gas-phase reaction SiCl3(NiPr2) → SiCl3 + NiPr2 by a collision-limit estimate on ωB97M(2)//PBE0-D3(BJ) (remark: not checked against measurements) -> log10 of the upper limit to the high-pressure-limit rate constant (s⁻¹) at 200 °C -24.6, log10 of the upper limit to the high-pressure-limit rate constant (s⁻¹) at 300 °C -16.7, log10 of the upper limit to the high-pressure-limit rate constant (s⁻¹) at 400 °C -11.2
gas-phase reaction Sr(acac)2 → Sr(acac) + acac, acac: acetylacetonato by a collision-limit estimate on ωB97M(2)//PBE0-D3(BJ) (remark: not checked against measurements) -> log10 of the upper limit to the high-pressure-limit rate constant (s⁻¹) at 200 °C -33.1, log10 of the upper limit to the high-pressure-limit rate constant (s⁻¹) at 300 °C -23.7, log10 of the upper limit to the high-pressure-limit rate constant (s⁻¹) at 400 °C -17.1
the gas-phase reaction [Al(NCO)3]2 → 2 Al(NCO)3 by a collision-limit estimate on PBE0-D3(BJ) (remark: not checked against measurements) -> log10 of the upper limit to the high-pressure-limit rate constant (s⁻¹) at 200 °C -1.5, log10 of the upper limit to the high-pressure-limit rate constant (s⁻¹) at 300 °C 2.2, log10 of the upper limit to the high-pressure-limit rate constant (s⁻¹) at 400 °C 4.8
gas-phase reaction CaCp2 → CaCp + Cp by a collision-limit estimate on ωB97M-V//PBE0-D3(BJ) (remark: not checked against measurements) -> log10 of the upper limit to the high-pressure-limit rate constant (s⁻¹) at 200 °C -24.8, log10 of the upper limit to the high-pressure-limit rate constant (s⁻¹) at 300 °C -17.1, log10 of the upper limit to the high-pressure-limit rate constant (s⁻¹) at 400 °C -11.6
gas-phase reaction SiCl3Br → SiCl3 + Br by a collision-limit estimate on PBE0-D3(BJ) (remark: not checked against measurements) -> log10 of the upper limit to the high-pressure-limit rate constant (s⁻¹) at 200 °C -23.9, log10 of the upper limit to the high-pressure-limit rate constant (s⁻¹) at 300 °C -16.8, log10 of the upper limit to the high-pressure-limit rate constant (s⁻¹) at 400 °C -11.8
the gas-phase reaction ZnMe(SH) → ZnMe + SH by a collision-limit estimate on ωB97M-V//PBE0-D3(BJ) (remark: not checked against measurements) -> log10 of the upper limit to the high-pressure-limit rate constant (s⁻¹) at 200 °C -23.6, log10 of the upper limit to the high-pressure-limit rate constant (s⁻¹) at 300 °C -16.6, log10 of the upper limit to the high-pressure-limit rate constant (s⁻¹) at 400 °C -11.6
the gas-phase reaction Mg(OSiMe3)2 → Mg(OSiMe3) + OSiMe3 by a collision-limit estimate on CCSD(T)//PBE0-D3(BJ) (remark: not checked against measurements) -> log10 of the upper limit to the high-pressure-limit rate constant (s⁻¹) at 200 °C -35.2, log10 of the upper limit to the high-pressure-limit rate constant (s⁻¹) at 300 °C -25.7, log10 of the upper limit to the high-pressure-limit rate constant (s⁻¹) at 400 °C -19.0
gas-phase reaction Co(acac)(C4H6) → Co(C4H6) + acac, C4H6: butadiene, acac: acetylacetonato by a collision-limit estimate on CCSD(T)//PBE0-D3(BJ) (remark: not checked against measurements; a ground state's spin is unsure; a large T1 diagnostic) -> log10 of the upper limit to the high-pressure-limit rate constant (s⁻¹) at 200 °C -29.3, log10 of the upper limit to the high-pressure-limit rate constant (s⁻¹) at 300 °C -20.6, log10 of the upper limit to the high-pressure-limit rate constant (s⁻¹) at 400 °C -14.5
the gas-phase reaction NbBr3 → NbBr2 + Br by a collision-limit estimate on CCSD(T)//PBE0-D3(BJ) (remark: not checked against measurements) -> log10 of the upper limit to the high-pressure-limit rate constant (s⁻¹) at 200 °C -22.6, log10 of the upper limit to the high-pressure-limit rate constant (s⁻¹) at 300 °C -15.8, log10 of the upper limit to the high-pressure-limit rate constant (s⁻¹) at 400 °C -11.1
gas-phase reaction Ru(allyl)2(CO)2 → Ru(allyl)2(CO) + CO by a collision-limit estimate on ωB97M(2)//PBE0-D3(BJ) (remark: not checked against measurements) -> log10 of the upper limit to the high-pressure-limit rate constant (s⁻¹) at 200 °C -0.1, log10 of the upper limit to the high-pressure-limit rate constant (s⁻¹) at 300 °C 3.1, log10 of the upper limit to the high-pressure-limit rate constant (s⁻¹) at 400 °C 5.3
gas-phase reaction BF3 → BF2 + F by a collision-limit estimate on ωB97M(2)//PBE0-D3(BJ) (remark: not checked against measurements) -> log10 of the upper limit to the high-pressure-limit rate constant (s⁻¹) at 200 °C -59.9, log10 of the upper limit to the high-pressure-limit rate constant (s⁻¹) at 300 °C -46.4, log10 of the upper limit to the high-pressure-limit rate constant (s⁻¹) at 400 °C -36.8
the gas-phase reaction HfCl3Br → HfCl3 + Br by a collision-limit estimate on PBE0-D3(BJ) (remark: not checked against measurements) -> log10 of the upper limit to the high-pressure-limit rate constant (s⁻¹) at 200 °C -30.9, log10 of the upper limit to the high-pressure-limit rate constant (s⁻¹) at 300 °C -22.6, log10 of the upper limit to the high-pressure-limit rate constant (s⁻¹) at 400 °C -16.8
gas-phase reaction AgCp → Ag + Cp by a collision-limit estimate on CCSD(T)//PBE0-D3(BJ) (remark: not checked against measurements) -> log10 of the upper limit to the high-pressure-limit rate constant (s⁻¹) at 200 °C -0.8, log10 of the upper limit to the high-pressure-limit rate constant (s⁻¹) at 300 °C 2.2, log10 of the upper limit to the high-pressure-limit rate constant (s⁻¹) at 400 °C 4.3
gas-phase reaction SiHBr3 → SiBr3 + H by a collision-limit estimate on CCSD(T)//PBE0-D3(BJ) (remark: not checked against measurements) -> log10 of the upper limit to the high-pressure-limit rate constant (s⁻¹) at 200 °C -24.2, log10 of the upper limit to the high-pressure-limit rate constant (s⁻¹) at 300 °C -17.1, log10 of the upper limit to the high-pressure-limit rate constant (s⁻¹) at 400 °C -12.0
gas-phase reaction CuCp(SMe2) → CuCp + Me2S by a collision-limit estimate on r²SCAN-D4//PBE0-D3(BJ) (remark: not checked against measurements) -> log10 of the upper limit to the high-pressure-limit rate constant (s⁻¹) at 200 °C -3.9, log10 of the upper limit to the high-pressure-limit rate constant (s⁻¹) at 300 °C -0.2, log10 of the upper limit to the high-pressure-limit rate constant (s⁻¹) at 400 °C 2.4
gas-phase reaction NbI → Nb + I by a collision-limit estimate on ωB97M-V//PBE0-D3(BJ) (remark: not checked against measurements; spin-orbit coupling is treated only roughly) -> log10 of the upper limit to the high-pressure-limit rate constant (s⁻¹) at 200 °C -17.7, log10 of the upper limit to the high-pressure-limit rate constant (s⁻¹) at 300 °C -12.1, log10 of the upper limit to the high-pressure-limit rate constant (s⁻¹) at 400 °C -8.2
gas-phase reaction Sn(iPr)Cl3 → SnCl3 + iPr by a collision-limit estimate on PBE0-D3(BJ) (remark: not checked against measurements) -> log10 of the upper limit to the high-pressure-limit rate constant (s⁻¹) at 200 °C -7.5, log10 of the upper limit to the high-pressure-limit rate constant (s⁻¹) at 300 °C -2.7, log10 of the upper limit to the high-pressure-limit rate constant (s⁻¹) at 400 °C 0.7
gas-phase reaction HfCl3(NH2) → HfCl2(NH2) + Cl by a collision-limit estimate on ωB97M(2)//PBE0-D3(BJ) (remark: not checked against measurements) -> log10 of the upper limit to the high-pressure-limit rate constant (s⁻¹) at 200 °C -39.5, log10 of the upper limit to the high-pressure-limit rate constant (s⁻¹) at 300 °C -29.8, log10 of the upper limit to the high-pressure-limit rate constant (s⁻¹) at 400 °C -22.9
gas-phase reaction AlBr3(C2H4) → AlBr3 + C2H4 by a collision-limit estimate on ωB97M(2)//PBE0-D3(BJ) (remark: not checked against measurements; at the collision or kT/h limit) -> log10 of the upper limit to the high-pressure-limit rate constant (s⁻¹) at 400 °C 13.1
the gas-phase reaction AlMe3(SMe2) → AlMe3 + Me2S by a collision-limit estimate on ωB97M-V//PBE0-D3(BJ) (remark: not checked against measurements) -> log10 of the upper limit to the high-pressure-limit rate constant (s⁻¹) at 200 °C 10.1, log10 of the upper limit to the high-pressure-limit rate constant (s⁻¹) at 300 °C 11.4, log10 of the upper limit to the high-pressure-limit rate constant (s⁻¹) at 400 °C 12.3
the gas-phase reaction Cu(hfac)(N2) → Cu(hfac) + N2, hfac: hexafluoroacetylacetonato by a collision-limit estimate on CCSD(T)//PBE0-D3(BJ) (remark: not checked against measurements) -> log10 of the upper limit to the high-pressure-limit rate constant (s⁻¹) at 200 °C 8.3, log10 of the upper limit to the high-pressure-limit rate constant (s⁻¹) at 300 °C 9.8, log10 of the upper limit to the high-pressure-limit rate constant (s⁻¹) at 400 °C 10.9
gas-phase reaction GaMe2(Me-amd) → GaMe(Me-amd) + Me, Me-amd: N,N'-dimethylacetamidinato by a collision-limit estimate on PBE0-D3(BJ) (remark: not checked against measurements) -> log10 of the upper limit to the high-pressure-limit rate constant (s⁻¹) at 200 °C -16.2, log10 of the upper limit to the high-pressure-limit rate constant (s⁻¹) at 300 °C -10.2, log10 of the upper limit to the high-pressure-limit rate constant (s⁻¹) at 400 °C -5.9
gas-phase reaction SnMe2Cl2 → SnMe2Cl + Cl by a collision-limit estimate on CCSD(T)//PBE0-D3(BJ) (remark: not checked against measurements) -> log10 of the upper limit to the high-pressure-limit rate constant (s⁻¹) at 200 °C -26.0, log10 of the upper limit to the high-pressure-limit rate constant (s⁻¹) at 300 °C -18.4, log10 of the upper limit to the high-pressure-limit rate constant (s⁻¹) at 400 °C -13.2
the gas-phase reaction WO2F2 → WOF2 + O by a collision-limit estimate on r²SCAN-D4//PBE0-D3(BJ) (remark: not checked against measurements) -> log10 of the upper limit to the high-pressure-limit rate constant (s⁻¹) at 200 °C -60.6, log10 of the upper limit to the high-pressure-limit rate constant (s⁻¹) at 300 °C -46.9, log10 of the upper limit to the high-pressure-limit rate constant (s⁻¹) at 400 °C -37.3